{"formula": "Si(100)-(2×1) with two F atoms per dimer, one at each end", "case": "surface Si atom (bonded to 3 Si, and to C of the adsorbate; 1.5 Å below the adsorbate-free surface's top heavy atom) beside reacted InMe3 (split into C2H6FIn (with F from the slab, with no bond to the surface) and CH3 (on Si)), surface coverage 0.85 nm⁻²", "xc": "PBEsol ΔSCF on r2SCAN+rVV10 geometries", "remark": "its lab check passed, but had no case like this; other products may be lower", "Si 2p3/2 core-level binding energy (CLBE, from the surface's pre-adsorption vacuum level, aligned to one measured peak) [eV]": 105.79, "Si 2p3/2 binding energy shift relative to the substrate peak [eV]": 0.15}